First-principles data

Formula & Symmetry & System & Functional & Remark & Result \\
\hline
TlPbTeBr & R3m, No. 160 & in the TlPbTeCl lattice & DSH & - & computed electronic band gap 1.29 eV \\
TaPd5 & Cmmm, No. 65 & (010)-plane biaxial strain: +0.8% & r²SCAN+D3(BJ)+SOC & - & D(E) averaged from about 0.2 eV below to about 0.2 eV above E_F 0.483 states/eV per atom; strain energy per atom 1.497 meV atom⁻¹; average in-plane stress (tensile positive) 2.037 GPa \\
Ta3WCo2 & Fmm2, No. 42 & (001)-plane biaxial strain: -1.5% & HSE06 & without LO-TO splitting & maximum zone-center phonon frequency (no LO-TO splitting) 376 cm^-1 \\
Sr2PdO4 & Cmmm, No. 65 & - & r2SCAN & doubtful & reciprocal of the direction-averaged inverse hole effective mass 1.619 m_0 \\